First-principles data

- zinc titanium oxide (Zn2TiO4) (space group No. 95), start: r²SCAN, carriers: electrons: G0W0@r2SCAN, with spin-orbit coupling where it matters, averaged at 300 K, over all directions average electron effective mass me* from G0W0 2.04 mₑ
- rhombohedral perovskite AlBiO3, start: r²SCAN, carriers: electrons: G0W0@r2SCAN, with spin-orbit coupling where it matters, averaged at 300 K average electron effective mass me* from G0W0 0.48 mₑ